HfS2Se2Ta [Cm] / HISS / D(E) averaged from about 0.4 eV below to about 0.4 eV above E_F 0.253 states/eV per atom
D019 Ti3In [P63/mmc], Si substituting for In, 1 in 6 / r2SCAN+SOC / D(E) averaged from about 0.4 eV below to about 0.4 eV above E_F 1.031 states/eV per atom
AsGa5N4 [R3m], neutral O_i, 30-atom cell / hybrid DFT (HSE06) / D(E) averaged from about 0.4 eV below to about 0.4 eV above E_F 0.022 states/eV per atom
CaLa2NSb [P4/mmm] / r2SCAN+SOC / D(E) averaged from about 0.4 eV below to about 0.4 eV above E_F 0.653 states/eV per atom
Ta2RuCN2 [Pm] / DFT (r2SCAN) / D(E) averaged from about 0.4 eV below to about 0.4 eV above E_F 0.467 states/eV per atom
rhenium chromium iron silicide Re8CrFeSi6 [I-42m] / TASK / D(E) averaged from about 0.4 eV below to about 0.4 eV above E_F 0.650 states/eV per atom / spin polarization around the Fermi energy -9.52 % / largest local magnetic moment (spin contribution) 2.759 μ_B
AlB2-type hafnium diboride [P6/mmm] / TM / D(E) averaged from about 0.4 eV below to about 0.4 eV above E_F 0.098 states/eV per atom
Pt-Ag compound Pt2Ag [I4/mmm], Au_Pt, 1 in 18 / r2SCAN+SOC / D(E) averaged from about 0.4 eV below to about 0.4 eV above E_F 0.804 states/eV per atom
ruthenium silver oxide RuAgO3 [Pmmm] / DFT-PBEsol / D(E) averaged from about 0.4 eV below to about 0.4 eV above E_F 0.602 states/eV per atom
Co2NiAgAl4 [C2/m], Fe substituting for Co, 1 in 8 / DFT-PBEsol / D(E) averaged from about 0.4 eV below to about 0.4 eV above E_F 0.478 states/eV per atom / spin polarization around the Fermi energy 0.18 % / net μ_spin per cell 0.852 μ_B / largest local magnetic moment (spin contribution) 0.245 μ_B
chromium zirconium tantalum carbide CrZrTaC3 [Imm2] / DFT (LDA) / D(E) averaged from about 0.4 eV below to about 0.4 eV above E_F 0.497 states/eV per atom / spin polarization around the Fermi energy 35.78 % / largest local magnetic moment (spin contribution) 1.648 μ_B
yttrium palladium zinc silicide Y2Pd4ZnSi3 [P-4m2], Au_Zn, 1 in 4 / r2SCAN-L / D(E) averaged from about 0.4 eV below to about 0.4 eV above E_F 0.548 states/eV per atom
yttrium zirconium tantalum nitride Y3Zr3TaN8 [R-3m], neutral V_Zr, 30-atom cell / DFT (r2SCAN) / D(E) averaged from about 0.4 eV below to about 0.4 eV above E_F 0.096 states/eV per atom
Ti-Ni compound Ti3Ni4 [R-3], La_Ti, 1 in 12 / SOGGA / D(E) averaged from about 0.4 eV below to about 0.4 eV above E_F 0.815 states/eV per atom
ruthenium boride Ru2B3 [P63/mmc], Br_B (6-fold site), 1 in 24 / hybrid DFT (HSE06) / D(E) averaged from about 0.4 eV below to about 0.4 eV above E_F 0.210 states/eV per atom
Y-Co-Ga compound Y4CoGa3 [Pmm2], neutral V_Ga (site 1 of 3), 32-atom cell / DFT-PBEsol / D(E) averaged from about 0.4 eV below to about 0.4 eV above E_F 0.957 states/eV per atom
Ag-Cu-Al compound Ag3Cu2Al3 [P3m1], neutral V_Al (next to 6 Ag and 6 Al), 32-atom cell / WC / D(E) averaged from about 0.4 eV below to about 0.4 eV above E_F 0.302 states/eV per atom
Sc-Ti-Pt compound ScTiPt [P-62m] / mBEEF / D(E) averaged from about 0.4 eV below to about 0.4 eV above E_F 0.841 states/eV per atom
Ba-Ir-Ni-Zn compound BaIrNiZn [R3m] / r2SCAN+rVV10 / D(E) averaged from about 0.4 eV below to about 0.4 eV above E_F 0.595 states/eV per atom
cobalt boride Co7B3 [P63mc] / r2SCAN+rVV10 / D(E) averaged from about 0.4 eV below to about 0.4 eV above E_F 0.653 states/eV per atom / spin polarization around the Fermi energy -56.19 % / largest local magnetic moment (spin contribution) 1.600 μ_B
Ba-Sr-Pd-Ga compound BaSrPd2Ga2 [P-3m1] / HISS / D(E) averaged from about 0.4 eV below to about 0.4 eV above E_F 0.589 states/eV per atom
scandium nickel gallium silicide Sc3NiGa3Si2 [P31m], neutral V_Ga, 27-atom cell / DFT (LDA) / D(E) averaged from about 0.4 eV below to about 0.4 eV above E_F 0.440 states/eV per atom
La-Pd-Pb compound LaPdPb [P31m], Sn_Pb, 1 in 9 / vdW-DF2 / D(E) averaged from about 0.4 eV below to about 0.4 eV above E_F 0.470 states/eV per atom
YFeO3 orthoferrite / MS-B86bl / D(E) averaged from about 0.4 eV below to about 0.4 eV above E_F 0.283 states/eV per atom / spin polarization around the Fermi energy -14.45 % / largest local magnetic moment (spin contribution) 2.597 μ_B